Calculated properties

| crystal | space group | case | theory | remark | result |
|---|---|---|---|---|---|
| cubic Y2O3 | - | missing yttrium atom (VY), 6-fold O-coordinated Y site, mean distance 2.28 Å, total magnetic moment 1 μB for q = -2 and 0 μB for q = -3 | HISS | one charge is never the lowest (negative U) | mass-weighted lattice relaxation ΔQ between the -2 and -3 charge states 2.77 amu^½ Å; maximum atomic displacement between charge states -2 and -3 0.17 Å |
| the aqueous cleavage of the Si-N bond of Si(NHSiH3)(NH2)2-NH2 (a cluster model of silicon nitride) by F⁻ with NH4⁺ | - | 3 further explicit waters, etchant at 1 mol/L, its parts already together, associative path | PBE0-D3(BJ)/SMD//B3LYP-D4 | this method missed its lab check; the change with temperature is unreliable; ωB97M-V's Si-N barriers are far below those from measured etch rates | log10 of the Eyring rate constant per bond (s⁻¹) at 80 °C and 1 M preassociated etchant 5.1 |
| reaction Ni(tmeda)Cl* + Al(CH3)3Cl* → Ni(tmeda)(CH3)Cl* + Al(CH3)2Cl* on Al-terminated Ni2Al3(10-11) | - | tmeda: tetramethylethylenediamine | harmonic transition-state theory on r2SCAN+rVV10//rev-vdW-DF2 | the same calculation in rev-vdW-DF2 missed its lab check on barriers; a bond is so stretched that an adsorbate may be little more than its pieces | common logarithm of the rate constant of the back reaction in s⁻¹ per site, at 300 °C and unit coverages 2.4 |
| Ga dangling bond backed by two As atoms and one O atom near the Al2O3 interface with the cation-terminated (001) face of In0.5Ga0.5As | - | 0.5 Å into the In0.5Ga0.5As from interface 2, the lower cation-terminated (001) face of In0.5Ga0.5As against Al2O3, total charge 0, reaction: Ga-F + H2O → Ga-OH + HF | RPBE | one path at one site in one model; an end point may not be fully relaxed; the path dips below its start; not checked against measurements | relative energy of the initial configuration (zero: neutral passivated defect alone + gaseous H2O) 0.84 eV |
| interstitial H in amorphous In-W-Zn oxide (In:W:Zn = 3:1:2) | - | 155-atom sample no. 2 | HSE06 + transition-state theory with r2SCAN prefactors | a learned potential made the glass; the activation energy is too high, to judge by measurements on In-Ga-Zn oxides | log10 of the effective defect diffusivity in cm²/s at 100 °C, Fermi level at the conduction band minimum, including trapping at charge -1 -21.5; log10 of the effective defect diffusivity in cm²/s at 200 °C, Fermi level at the conduction band minimum, including trapping at charge -1 -17.1; log10 of the effective defect diffusivity in cm²/s at 300 °C, Fermi level at the conduction band minimum, including trapping at charge -1 -14.1; log10 of the effective defect diffusivity in cm²/s at 400 °C, Fermi level at the conduction band minimum, including trapping at charge -1 -12.1 |
| Si2H6* + F* → SiH3SiH2* + HF* over Mo(110) at an F precoverage of 7.1 per nm² | - | slab cell with a surface area of 1.12 nm² | rev-vdW-DF2 | the barrier may be far too high, as the path may not begin at the reactant's lowest pose; the layer rearranges into a higher form than its reference, and a lower one may exist | magnitude of the imaginary vibrational wavenumber at the saddle point, slab kept rigid 757 1/cm; zero-point energy correction to the forward activation energy -0.05 eV |
| non-crystalline InGaZnO4 carrying 6.9 OH per nm² of surface | - | N atom (in C3H10NOSn; bonded to 2 C and Sn, and to Ga of the surface) of the adsorbed product of the step O-SnMe(NMe2)2* + H2O → O-SnMe(NMe2)(OH)* + HNMe2 (earlier: SnMe(NMe2)3 binds at O-H and loses NMe2 as HNMe2), areal coverage of 0.86 per square nanometer | r2SCAN+rVV10 | one small patch, and a learned potential made the glass; the surface is metastable, as it has a lower form; the product may have lower forms | internuclear distance of the nitrogen-carbon bond 1.48 Å; internuclear distance of the nitrogen-tin bond 2.19 Å; adsorbate–surface N–Ga bond length 2.00 Å; height relative to the topmost heavy atom of the surface before adsorption 0.5 Å |
| baddeleyite-type HfO2 | - | pair made of indium on the hafnium site and titanium on the hafnium site (InHf–TiHf), charge 0, spin 1/2, about C1 symmetry, nucleus: In with 7 O at 2.10 to 2.40 Å, part of the defect, 2.34 Å from the atom with the most spin | HSE06 | a lower, rearranged state exists; the isotropic part lacks core polarization | Fermi contact hyperfine parameter a of ¹¹⁵In -36.3 MHz; axial component of the ¹¹⁵In hyperfine tensor, (A∥ − a_iso)/2 -0.95 MHz |
| wurtzite GaN | P63mc | pair made of sulfur on the nitrogen site and zinc on the gallium site (SN–ZnGa), charge 0, Cs symmetry, local vibrational mode: the highest of 3, mainly a stretch of Ga-S, in a phonon gap | r²SCAN | - | fractional contribution of the defect's sulfur atom to the kinetic energy of the mode 0.76; fraction of the mode's kinetic energy on a Ga atom 2.23 Å from the defect's S atom 0.15; fraction of the mode's kinetic energy on a Ga atom 2.24 Å from the defect's S atom 0.04; angle between the c axis and the displacement of the defect S atom 55 degrees |
| 4H-SiC | - | pair made of boron on the carbon site and magnesium on the silicon site (BC–MgSi), Si at the h site, C at the k site, total moment 2 μB for q = +1 and 1 μB for q = 0, metastable geometry for q = +1 | HSE06 + one-dimensional multiphonon theory | one charge is never the lowest (negative U); such values missed their lab check badly, and real capture can be far faster | hole capture cross section by direct multiphonon emission at 300 K for the defect in charge state 0 5.6e-15 cm²; hole capture cross section by direct multiphonon emission at 150 K for the defect in charge state 0 8.2e-15 cm²; hole capture cross section by direct multiphonon emission at 450 K for the defect in charge state 0 4.3e-15 cm²; C_p (300 K, direct multiphonon capture, defect charge q = 0 before capture) 5.1e-08 cm³/s; activation energy of the hole capture cross section near 300 K for charge state 0 -0.02 eV |
| aqueous-phase scission of the Si-N linkage of the cluster Si(NH2)F2-N(SiH3)2 (model for Si3N4) by HO2⁻, keeping the anion's O-O bond unbroken | - | associative pathway, 3 additional explicit waters, etchant concentration 1 mol/L | LC-ωPBE-D3(BJ)/SMD//B3LYP-D4 | this method missed its lab check | ΔG (separated reactants → TS5, H transfer, T = 25 °C) -16.9 kJ/mol; Gibbs free energy at 25 °C of adduct intermediate Int5 referenced to the infinitely separated reactants -15.9 kJ/mol; ΔG(TS6, Si–N cleavage) vs. separated reactants at 25 °C -8.3 kJ/mol; free energy of the product complex with respect to the isolated reactants at 25 °C -69.8 kJ/mol |
| gas-phase reaction Al(CH3CH(CH3)O)(CH3)2 + SiCl(OSiH3)3 → Al(CH3)2Cl + Si(OSiH3)3(OCH(CH3)2) | - | second reactant: a molecular model of a chloride; surface modeled: silica | transition-state theory with Eckart tunneling on PW6B95-D3(BJ)//ωB97X-D3(BJ) | not checked against measurements; overstated, as the saddle lies below the reactants | log10 k_HPL at 100 °C (k in cm³/molecule/s) -14.1; log10 k_HPL at 200 °C (k in cm³/molecule/s) -14.9; log10 k_HPL at 300 °C (k in cm³/molecule/s) -15.3; log10 k_HPL at 400 °C (k in cm³/molecule/s) -15.6 |
| iridium (100) surface, bare before adsorption, with 0.9 × 10¹⁴ F atoms/cm² adsorbed | - | reaction F(g) → F(surface), 1.18 nm² slab cell | RPBE//r2SCAN+rVV10 | r2SCAN+rVV10 missed its lab check | ΔE_r averaged over coverage from 0 to this value -3.33 eV |
| antipolar orthorhombic (Pbca) HfO2 with Al on 9.38% of the cation sites and P on 9.38% of the cation sites | - | stress-free, one quasi-random Hf26Al3P3O64 cell | r2SCAN+rVV10 | - | mean atomic charge of Al from Bader analysis 2.59 e; mean atomic charge of Hf from Bader analysis 2.72 e; mean atomic charge of P from Bader analysis 3.82 e; mean atomic charge of O from Bader analysis -1.41 e |
| Ti2AlC | P63/mmc | nickel diffusing by the vacancy mechanism, on the Al sublattice, in a pair with one Al vacancy | r²SCAN | not checked against measurements | solute–vacancy binding energy (positive = attractive) 0.22 eV |
| the transition state in the aqueous oxidation of the Si-H bond of Si(OSiH3)3-H (a cluster model of silicon's native oxide) by Br2 | - | 3 further explicit waters, etchant at 1 mol/L, one-step oxidation; at this point: Si-O forms, H-Br forms, Si-H breaks and Br-Br breaks | ωB97M-V/SMD//B3LYP-D4 | - | Wiberg bond order (WBO) of the silicon–hydrogen bond to the leaving group 0.74; q_IAO(central Si) 1.67 e; IAO charge q(H) of the leaving atom -0.22 e; Wiberg index of the developing Si···O bond 0.23 |